Task: estimate the r2SCAN meta-GGA result for Pd3Tl2SeS (space group R3m).
Answer: B0 58 GPa